DFT results

formula	space group	system	theory	result
CdAs2	I4122	under uniaxial strain of +1.6% in the [001] direction, other dimensions fixed	HSE06 hybrid DFT	average nearest-neighbor distance ⟨dNN⟩ 2.541 Å; minimum distance from Cd to its nearest neighbors 2.746 Å; longest center-to-vertex distance in the Cd coordination polyhedron 2.746 Å
Ti2CN4	P-3m1	with the lattice vectors of Hf2CN4	r2SCAN meta-GGA	average nearest-neighbor distance ⟨dNN⟩ 1.696 Å; ⟨dNN⟩ (Ti site, 4-fold coordination) 2.058 Å
Zr3Te	Pm-3m	with the lattice vectors of Ti3Te	r2SCAN meta-GGA	average nearest-neighbor distance ⟨dNN⟩ 2.919 Å; ⟨dNN⟩ (Zr site, 12-fold coordination) 2.919 Å
Li3N	Pm-3m	under uniaxial strain of +3% in the [001] direction, other dimensions fixed	DFT (PBEsol)	average nearest-neighbor distance ⟨dNN⟩ 1.943 Å; minimum distance from Li to its nearest neighbors 1.928 Å; longest center-to-vertex distance in the Li coordination polyhedron 1.986 Å
Al5B2P2Sb5	R3m	on the lattice of Al5B2P2As5	r2SCAN meta-GGA	average nearest-neighbor distance ⟨dNN⟩ 2.301 Å; average first-shell bond length around the Sb site 2.380 Å
AuGaSe2	R-3m	with the lattice vectors of AuAlSe2	HSE06 hybrid DFT	average nearest-neighbor distance ⟨dNN⟩ 2.437 Å; ⟨dNN⟩ (Ga site, 6-fold coordination) 2.558 Å
CsRb2ReO4	I-4	(001) in-plane biaxial strain of +2.4%, no out-of-plane cell relaxation	r2SCAN meta-GGA	average nearest-neighbor distance ⟨dNN⟩ 2.250 Å; minimum distance from Re to its nearest neighbors 1.823 Å; longest center-to-vertex distance in the Re coordination polyhedron 1.823 Å
BaSc2Ag3	P4/mmm	on the lattice of BaY2Ag3	r2SCAN meta-GGA	average nearest-neighbor distance ⟨dNN⟩ 3.118 Å; ⟨dNN⟩ (Sc site, 14-fold coordination) 3.345 Å